{"formula": "Ba3Sr2Al5Sn", "sg": "P-6m2", "case": "neutral Sn-on-Al antisite (4-fold site), 33-atom cell", "xc": "DFT-r2SCAN", "density of states within about 0.4 eV of the Fermi level [states/eV per atom]": 0.384}
{"formula": "double perovskite Sr2CeIrO6", "case": "neutral Ce vacancy defect, 40 atoms/cell", "xc": "DFT-PBEsol", "remark": "doubtful", "density of states within about 0.4 eV of the Fermi level [states/eV per atom]": 0.356, "spin polarisation near the Fermi level [%]": -30.41, "net spin moment of the cell [μB]": 3.994}